[r2SCAN meta-GGA] Ni3Pt, (111)-oriented film, about 8 Å thick, with iron in place of the outermost platinum: work function = 5.10 eV
[DFT (PBE)] monoclinic GeSi (Pm), antimony dopant on a germanium site (site 4 of 6), 16.7% Sb-doped: lattice parameter a = 6.934 Å, unit-cell parameter b = 4.034 Å, c-axis lattice parameter = 9.855 Å, average distance from the dopant site to its 4 nearest neighbors = 2.638 Å, volumetric strain based on volume per atom = 4.641 %
[SCAN] ScAl3O6 (P-3m1), neutral Al-on-Sc antisite, 40-atom cell, from the pure elements (remark: doubtful: it includes the strain energy of another functional's geometry): formation energy E_f = 1.46 eV
[PBE+D3] trigonal Ga2SeTe (P-3m1), two-dimensional crystal, thickness 1 layer (remark: doubtful): VBM depth below vacuum = 5.41 eV
[PBEsol+D3] Si3GeO8 (P1) (remark: doubtful: it includes the strain energy of another functional's geometry): formation energy = -2.35 eV per atom
[TASK] CaCuF4 (I4/mcm), O substituting for F, 1 in 16: total spin magnetic moment of the cell = 3 μ_B, largest atomic spin magnetic moment = 0.915 μ_B
[DFT-LDA] ScIn3O6 (R3) (remark: doubtful): reciprocal of the direction-averaged inverse hole effective mass = 1.937 m_e
[DFT (PBEsol)] tetragonal GeMoSi3W (P4mm), (110) surface plane, d_slab = 4.6 Å: work function = 4.42 eV
[r2SCAN meta-GGA] Sn2Si3C4Ge (Cm), As substituting for C (next to 4 Sn), 1 in 12: electronic density of states near the Fermi level (within about 0.4 eV) = 0.144 states/eV per atom
[r2SCAN meta-GGA] trigonal MoN2Ta (P3), indium dopant on a molybdenum site (site 2 of 3), 1-in-9 replacement: electronic density of states near the Fermi level (within about 0.4 eV) = 0.418 states/eV per atom
[DFT (PBEsol)] AlIn3Sb3As (R3m): formation energy = -0.10 eV per atom
[WC] OZn, (10-10)-oriented film, thickness: approx. 11 Å: VBM depth below vacuum = 5.99 eV
[DFT (PBEsol)] hexagonal NbSi2, (0001) surface plane, d_slab = 4.4 Å: work function = 4.37 eV; vs measured: NbSi2 (P6222): work function = 4.2 eV
[r2SCAN meta-GGA] B20 NiSi (P213), (001) surface, 8.9 Å film: surface energy γ = 0.90 J/m2
[revPBE] NiAs-type CrSb (P6_3/mmc), (11-20) surface plane, d_slab = 4.0 Å (remark: doubtful: it includes the strain energy of another functional's geometry): surface energy γ = 0.60 J/m2
[DFT (PBE)] trigonal GeSiTa (P3_212), (0001) surface plane, d_slab = 6.6 Å: work function = 4.48 eV
[DFT (PBEsol)] rhombohedral Al4AsP3 (R3m), (11-20) surface plane, d_slab = 7.8 Å: surface energy γ = 0.92 J/m2
[rVV10] SnGe3S2Se2 (Pm), neutral S interstitial, 32-atom cell: maximum host-atom displacement = 0.744 Å
[DFT (PBE)] low-temperature Ni3Sn2, (001) surface plane, d_slab = 12.3 Å: work function = 4.57 eV
[HSE03] rutile O2Ti, (100) surface plane, d_slab = 9.2 Å: calculated band gap E_g = 3.78 eV; vs measured: bulk O2Ti (rutile, P42/mnm): band gap = 3.0 eV (bulk)
[PBE+D3] monoclinic AlInO3 (Cc), (010) surface plane, d_slab = 9.2 Å: EA = 4.52 eV
[DFT-LDA] orthorhombic Hf4SnTl2 (Cmmm) (remark: doubtful: it includes the strain energy of another functional's geometry): formation energy = -0.02 eV per atom
[PBE+SOC] PtPd2NiSi4 (P4mm), under -2.4% of biaxial strain in the (001) plane: electronic density of states near the Fermi level (within about 0.4 eV) = 0.256 states/eV per atom
[DFT (PBEsol)] tetragonal HfO4Zr (P-4m2), neutral vacant hafnium site, 24-atom supercell, elemental reference states: formation energy E_f = 16.76 eV